Computed values

HISS gives Al on Si's site next to Zr on Si's site in α-quartz SiO2 (space group P3221) (net spin 2 μB at charge +1 and 1 μB at charge 0, in a metastable form at charge 0) (remark: it has rearranged away from the named sites; the same atoms are lower as another defect; one vibration describes it poorly; from an extrapolated curve; such values missed their lab check) a Huang–Rhys factor on the q = +1 potential energy surface, starting from the q = 0 structure of 82.